Calculated properties

r2SCAN predicts that Rh₂H in P4̄m2 has a ρ of 10.81 g/cc, a signed distance to the hull of all other phases (positive above) of 105 meV atom⁻¹, a cohesive energy per atom of 4.31 eV per atom and a DOS(EF) of 0.69 per eV per atom.
r2SCAN predicts that YIr3BeSi in P-6m2 has a ρ of 12.72 g/cc, a signed distance to the hull of all other phases (positive above) of 27 meV atom⁻¹, a cohesive energy per atom of 6.57 eV per atom and a DOS(EF) of 0.40 per eV per atom.
r2SCAN gives Ca₅Ru₂Ge in I4/mcm a ρ of 3.74 g/cc, a signed distance to the hull of all other phases (positive above) of 154 meV atom⁻¹, a cohesive energy per atom of 3.48 eV per atom and a DOS(EF) of 0.51 per eV per atom.
r2SCAN predicts that ScFePtGa7 in I4mm has a ρ of 7.77 g/cc, a signed distance to the hull of all other phases (positive above) of 46 meV atom⁻¹, a cohesive energy per atom of 3.83 eV per atom and a DOS(EF) of 0.38 per eV per atom.
r2SCAN+rVV10 gives NaCl-type CsF a ρ of 4.79 g/cc, a signed distance to the hull of all other phases (positive above) of -359 meV atom⁻¹ and a cohesive energy per atom of 3.75 eV per atom. When CsF (Fm-3m) is measured, the density is 4.64 g/cm³ (single crystal) and the cohesive energy is 164.5 kcal/mol.
r2SCAN gives KIO₃ in P1 a ρ of 3.98 g/cc, a signed distance to the hull of all other phases (positive above) of -95 meV atom⁻¹ and a cohesive energy per atom of 3.12 eV per atom. Experimentally, KIO3 (monoclinic) has a density of 3.93 g/cm³ (305 K).
r2SCAN gives YCuS₂ in P2₁2₁2₁ a ρ of 4.49 g/cc, a signed distance to the hull of all other phases (positive above) of 52 meV atom⁻¹ and a cohesive energy per atom of 5.03 eV per atom.
r2SCAN+rVV10 predicts that Sr₃As₈P₆ in P2₁/c has a ρ of 4.10 g/cc and a cohesive energy per atom of 3.56 eV per atom.
r2SCAN+rVV10 predicts that LiOH in P4/nmm has a ρ of 1.56 g/cc, a signed distance to the hull of all other phases (positive above) of 7 meV atom⁻¹ and a cohesive energy per atom of 3.93 eV per atom. When it is measured, the density is 1.46 g/cm³ (293 K) and the cohesive energy is 1111.1 kJ/mol (298 K).
r2SCAN gives NiAl₃Ge in R3̄m a ρ of 4.15 g/cc, a signed distance to the hull of all other phases (positive above) of 291 meV atom⁻¹, a cohesive energy per atom of 3.90 eV per atom and a DOS(EF) of 0.43 per eV per atom.
PBEsol predicts that K₂Se₃ in Cmc2₁ has a ρ of 3.59 g/cc. In the lab, K2Se3 (Cmc21) shows a density of 3.31 g/cm³ (directly measured, not X-ray density).
r2SCAN+rVV10 predicts that SrSiH in Cmcm has a ρ of 3.27 g/cc, a signed distance to the hull of all other phases (positive above) of 66 meV atom⁻¹, a cohesive energy per atom of 3.53 eV per atom and a DOS(EF) of 0.23 per eV per atom.